Simulation summary

monoclinic HfO2 [#14], hafnium-site yttrium complexed with an oxygen monovacancy by HSE06 -> transition level above valence band (+1/0) 3.88 eV, transition level below conduction band (+1/0) 1.81 eV, transition level above valence band (0/-1) 4.51 eV, transition level below conduction band (0/-1) 1.18 eV, transition level above valence band (-1/-2) 5.58 eV, transition level below conduction band (-1/-2) 0.11 eV
M-HoTaO4, oxygen interstitial by HSE06 (remark: further charges may be stable; 4f levels left out) -> transition level above valence band (+2/0) 0.79 eV, transition level below conduction band (+2/0) 4.93 eV, transition level above valence band (0/-2) 2.87 eV, transition level below conduction band (0/-2) 2.84 eV
InTe [#160], tellurium-site arsenic, Wyck. 3a, frac. coords. 0 0 0.49 by HSE06 -> transition level above valence band (0/-1) 0.03 eV, transition level below conduction band (0/-1) 0.99 eV
ZrS2 [#186], zirconium-site niobium by r²SCAN+rVV10 with HSE06 band edges -> transition level above valence band (+1/0) 1.00 eV, transition level below conduction band (+1/0) 0.79 eV
BN [#216], nitrogen-site carbon complexed with nitrogen-site oxygen by HSE06 (remark: at or just beyond a band edge in HSE06) -> transition level above valence band (0/-2) 5.96 eV, transition level below conduction band (0/-2) -0.16 eV
Sc2In4O9 [#165], interstitial hydrogen atom by DD-RSH-CAM (remark: further charges may be stable) -> transition level above valence band (+1/-1) 4.99 eV, transition level below conduction band (+1/-1) 0.06 eV
MgO, magnesium-site gallium complexed with oxygen-site nitrogen by PBE0 (remark: Ga_Mg–N_O(+4) may not be converged) -> transition level above valence band (+4/+2) 0.47 eV
MgCdO2 [R-3m], F on O's site by HSE06 -> transition level above valence band (+1/0) 2.92 eV, transition level below conduction band (+1/0) 0.02 eV
AlN, nitrogen-site silicon by r²SCAN with HSE06 band edges (remark: further charges may be stable) -> transition level above valence band (+2/+1) 1.77 eV, transition level below conduction band (+2/+1) 3.83 eV, transition level above valence band (+1/0) 2.43 eV, transition level below conduction band (+1/0) 3.17 eV, transition level above valence band (0/-1) 3.07 eV, transition level below conduction band (0/-1) 2.53 eV; vs experiment: AlN (P63mc): defect level below the conduction band = 62 meV (for Si, donor ionization energy, Si on cation site), defect level below the conduction band = 60 meV, or 0.06 eV (for Si, donor)
2H β-CuSCN, sulfur-site fluorine by r²SCAN with HSE06 band edges (remark: further charges may be stable) -> transition level above valence band (0/-1) 1.22 eV, transition level below conduction band (0/-1) 1.98 eV
Cu2HgSiS4 [Pmn21], S vacancy, site 2a at 0 0.36 0.09 by r²SCAN with HSE06 band edges -> transition level above valence band (0/-1) 1.53 eV, transition level below conduction band (0/-1) 0.11 eV
RbSbS2 [#2], sulfur-site nitrogen, Wyckoff site 2i, x = 0.29, y = 0.38, z = 0.62 by r²SCAN+rVV10 with HSE06 band edges -> transition level above valence band (0/-1) 0.99 eV, transition level below conduction band (0/-1) 1.70 eV
K2Zr(BO3)2 [#166], potassium-site barium by r²SCAN with HSE06 band edges -> transition level above valence band (+1/0) 4.41 eV, transition level below conduction band (+1/0) 0.89 eV
monoclinic AlNbO4, niobium-site vanadium by r²SCAN with HSE06 band edges (remark: Its formation energy is below zero at every Fermi level, so either the crystal takes up this defect in bulk, or a competing phase that would limit it isn't listed) -> transition level above valence band (0/-1) 3.25 eV, transition level below conduction band (0/-1) 1.42 eV
Ba3Al3As5 [#167], arsenic-site oxygen, 18e Wyckoff site, (x, y, z) = (0.63, 0, 0.25) by HSE06 -> transition level above valence band (+1/-1) 1.56 eV, transition level below conduction band (+1/-1) 0.39 eV
K3MnCrO8 [R3m], interstitial Cr by r²SCAN with HSE06 band edges (remark: further charges may be stable) -> transition level above valence band (+2/+1) 0.58 eV, transition level below conduction band (+2/+1) 1.46 eV
MoO3 [P63/m], O vacancy, site 6h at 0.01 0.28 0.25 by r²SCAN with HSE06 band edges (remark: further charges may be stable) -> transition level above valence band (+2/+1) 1.97 eV, transition level below conduction band (+2/+1) 2.35 eV
Zn2Sn2As3P [#5], tin-site iron by HSE06 -> transition level above valence band (-1/-2) 0.85 eV, transition level below conduction band (-1/-2) 0.12 eV
Si2Se3S [#8], sulfur-site nitrogen by r²SCAN+rVV10 with HSE06 band edges (remark: further charges may be stable) -> transition level above valence band (0/-1) 1.27 eV, transition level below conduction band (0/-1) 1.62 eV
Sr4RhTaO8 [#65], tantalum-site tungsten by HSE06 -> transition level above valence band (+1/0) 2.27 eV, transition level below conduction band (+1/0) 1.23 eV, transition level above valence band (0/-1) 3.17 eV, transition level below conduction band (0/-1) 0.33 eV
Ge(TeO3)2 [#14], germanium-on-tellurium antisite by DD-RSH-CAM (remark: further charges may be stable) -> transition level above valence band (0/-1) 4.28 eV, transition level below conduction band (0/-1) 2.54 eV, transition level above valence band (-1/-2) 5.37 eV, transition level below conduction band (-1/-2) 1.45 eV
Ra2B5O9I [#34], boron monovacancy, Wyckoff site 4c, atomic coordinates 0.26, 0.99, 0.13 by r²SCAN with HSE06 band edges (remark: further charges may be stable) -> transition level above valence band (-1/-3) 3.01 eV, transition level below conduction band (-1/-3) 2.34 eV
cubic In2O3, indium-site magnesium complexed with indium-site silicon by PBE0 (remark: the host may rearrange around Mg_In–Si_In(+2)) -> transition level above valence band (+2/+1) 0.89 eV
Mg6GeO8 [#225], interstitial hydrogen atom by HSE06 -> transition level above valence band (+1/-1) 5.19 eV, transition level below conduction band (+1/-1) 0.99 eV